{"formula": "a single Cu adatom at an A step (with a square microfacet) of Hf(0001)", "xc": "RPBE", "remark": "the same calculation in r2SCAN+rVV10 missed its lab check on barriers; the slab's magnetism may be an artefact", "Ea for hopping on the upper terrace [eV]": 0.152, "hopping barrier for interlayer transport down the step, measured from the upper-edge site [eV]": 0.565, "ES barrier for descent by hopping, E_saddle(step) − E_saddle(terrace) [eV]": 0.513, "exchange barrier for interlayer transport down the step, measured from the upper-edge site [eV]": 0.964, "Ehrlich–Schwoebel barrier for exchange (step-descent saddle energy minus terrace saddle energy) [eV]": 0.911}